Computed values

Task: estimate the r2SCAN+D4 result for Cu2Te in P-3m1.
Answer: mass per unit volume 8.07 g/cm3, formation energy ΔEcp relative to the most competing phases 316 meV/atom and total density of states (TDOS) at EF 0.43 per eV per atom
In the lab, Cu2Te (hexagonal, P6/mmm) shows a density of 7.34 g/cm³.

Task: estimate the r2SCAN result for Li2LaAlSe4 in I-42m.
Answer: total magnetic moment per atom 0.00 μB per atom

Task: estimate the r2SCAN result for half-Heusler NbIrGe(331) surface (remark: may be polar).
Answer: surface formation energy 2.44 J/m^2

Task: estimate the self-consistent phonons (a learned potential corrected by r2SCAN, on DFT's structure as the potential relaxed it when warm) result for TlTiS2 in #194 (temperature: 300).
Answer: lowest static mode wavenumber in the superlattice at room temperature from SCPH using an r2SCAN-corrected machine-learned force field -18 cm-1, lowest cell-doubling ω_static (SCPH, 300 K, r2SCAN-corrected MLP) -14 cm-1, static ω(Γ) of the lowest optical branch at room temperature (SCPH, ML potential corrected to r2SCAN) -18 cm-1, lattice anharmonicity σ for thermal plus zero-point displacements at room temperature by SCPH with an r2SCAN-corrected machine-learning force field 0.28 and anharmonicity score at room temperature for classical nuclei from SCPH with an r²SCAN-corrected ML potential 0.28

Q: What does r2SCAN give for Ca5Zr3Nb2C4O6 in #166?
A: The mean atomic volume is 12.8 Å3/atom.

Q: What does HSE06, intrinsic part, bands filled at 300 K give for BaPt3O4 in #223?
A: The spin Hall conductivity σSH from the HSE06 hybrid functional is 18 ħ/e S/cm and the HSE06 intrinsic SHC for a spin current polarized along its flow direction is 0 ħ/e S/cm.

Q: What does AMSET without the carriers' screening of phonons (r2SCAN's bands fitted to HSE06's, with spin-orbit coupling) give for ordered Mg0.2Zn0.8O in #156?
A: The hole mobility at 900 K (AMSET) is 1 cm2/V·s, the peak thermoelectric power factor (PF) for holes calculated with AMSET at 900 K is 4.3 μW/(cm K²), the AMSET thermopower at 900 K for 10¹⁹ cm⁻³ hole doping is 535 μV/K, the figure of merit zT at 900 K and optimal hole doping, using an assumed value of κl is 0.31, the AMSET hole mobility along the second-best axis at 900 K is 2 cm2/V·s and the hole POP scattering rate at 900 K (undoped crystal) is 542.6 per ps.

Task: estimate the r2SCAN result for orthorhombic Sr2Ge in Pnma.
Answer: bulk modulus B0 30 GPa

Q: What does G₀W₀@r2SCAN give for SnSb2 in P4/mmm?
A: The inelastic lifetime τ of 2 eV electrons in the G0W0 approximation is 14.5 fs, the G0W0 electron inelastic mean free path at 2 eV is 22.8 nm, the G0W0 electron inelastic mean free path at 5 eV is 4.1 nm, the G0W0 hole lifetime at 2 eV is 8.9 fs and the hole IMFP at 2 eV (G0W0) is 11.0 nm.

Q: What does r2SCAN give for Ba9Sn5Br16 in #156?
A: The computed band gap is 0.00 eV.

Q: What does r2SCAN give for CaTl2 in #194?
A: The rigidity modulus is 19 GPa and the Young's modulus E is 48 GPa.

Task: estimate the r2SCAN+U result for GaCr(BO3)2 in #148.
Answer: computed smallest valence-to-conduction band separation at the same k-point 3.55 eV

Task: estimate the r2SCAN result for CaSc4O6 in #12.
Answer: mass per unit volume 3.96 g/cm3, cohesion energy 6.59 eV/atom and total density of states (TDOS) at EF 0.33 per eV per atom

Q: What does PBE0 give for Cu3Fe4AuO8 in R-3m?
A: The computed fundamental gap including spin–orbit effects is 2.03 eV, the mass per unit volume is 6.56 g/cm3 and the formation energy ΔEcp relative to the most competing phases is 64 meV/atom.

Q: What does r2SCAN give for Tl5AlO4 in P21/c?
A: The bulk modulus B0 is 18 GPa.

Task: estimate the r2SCAN+rVV10 result for Nb2NiSe6 in #164.
Answer: rigidity modulus 25 GPa and Young's modulus E 63 GPa